* Cu3WO5 (space group Cm): r²SCAN+U (remark: the magnetic order is undecided) net spin moment 0.05 μ_B/atom